At the r²SCAN level, TaSc$_{2}$N$_{3}$ (Pnma) shows an average volume of scandium atoms by Bader partitioning of 8.5 Å^3, an average volume of tantalum atoms by Bader partitioning of 11.3 Å^3 and an average volume of nitrogen atoms by Bader partitioning of 12.4 Å^3.
According to r2SCAN+rVV10, PaAgCsSe$_{4}$ (P2$_{1}$/m) has an average volume of cesium atoms by Bader partitioning of 36.5 Å^3, an average volume of silver atoms by Bader partitioning of 20.0 Å^3, an average volume of protactinium atoms by Bader partitioning of 19.9 Å^3 and an average volume of selenium atoms by Bader partitioning of 30.3 Å^3.
According to r²SCAN, Tl3Zn2F7 (I4/mmm) has an average volume of thallium atoms by Bader partitioning of 26.6 Å^3, an average volume of zinc atoms by Bader partitioning of 8.4 Å^3 and an average volume of fluorine atoms by Bader partitioning of 13.0 Å^3.
At the r²SCAN level, Pt$_{6}$LaB$_{2}$ (P6/mmm) shows an average volume of lanthanum atoms by Bader partitioning of 19.8 Å^3, an average volume of platinum atoms by Bader partitioning of 20.1 Å^3 and an average volume of boron atoms by Bader partitioning of 5.9 Å^3.
According to r2SCAN+rVV10, La$_{3}$ONTe$_{2}$ (Pnma) has an average volume of lanthanum atoms by Bader partitioning of 21.9 Å^3, an average volume of oxygen atoms by Bader partitioning of 13.8 Å^3, an average volume of nitrogen atoms by Bader partitioning of 17.6 Å^3 and an average volume of tellurium atoms by Bader partitioning of 45.6 Å^3.
According to r²SCAN, PtPdLaSr (Amm2) has an average volume of strontium atoms by Bader partitioning of 19.3 Å^3, an average volume of lanthanum atoms by Bader partitioning of 23.6 Å^3, an average volume of palladium atoms by Bader partitioning of 29.8 Å^3 and an average volume of platinum atoms by Bader partitioning of 31.6 Å^3.
According to r²SCAN, CuNiZr (I4mm) has an average volume of zirconium atoms by Bader partitioning of 13.4 Å^3, an average volume of nickel atoms by Bader partitioning of 15.6 Å^3 and an average volume of copper atoms by Bader partitioning of 15.2 Å^3.
According to r²SCAN, HfScY$_{2}$N$_{4}$ (P2/m) has an average volume of yttrium atoms by Bader partitioning of 12.7 Å^3, an average volume of scandium atoms by Bader partitioning of 9.1 Å^3, an average volume of hafnium atoms by Bader partitioning of 11.2 Å^3 and an average volume of nitrogen atoms by Bader partitioning of 14.4 Å^3.
At the r²SCAN level, CuAl2-type NiTa$_{2}$ shows an average volume of tantalum atoms by Bader partitioning of 16.1 Å^3 and an average volume of nickel atoms by Bader partitioning of 14.2 Å^3.
At the r²SCAN level, Ag$_{2}$Sc$_{2}$C (R$\bar{3}$m) shows an average volume of scandium atoms by Bader partitioning of 10.9 Å^3, an average volume of silver atoms by Bader partitioning of 23.7 Å^3 and an average volume of carbon atoms by Bader partitioning of 17.1 Å^3.
According to r²SCAN, Mo$_{3}$Ti$_{3}$Sb$_{2}$ (R32) has an average volume of titanium atoms by Bader partitioning of 10.6 Å^3, an average volume of molybdenum atoms by Bader partitioning of 18.6 Å^3 and an average volume of antimony atoms by Bader partitioning of 22.8 Å^3.
According to r²SCAN, RbRhS$_{2}$O$_{8}$ (C2/m) has an average volume of rubidium atoms by Bader partitioning of 26.3 Å^3, an average volume of rhodium atoms by Bader partitioning of 11.7 Å^3, an average volume of sulfur atoms by Bader partitioning of 3.6 Å^3 and an average volume of oxygen atoms by Bader partitioning of 14.8 Å^3.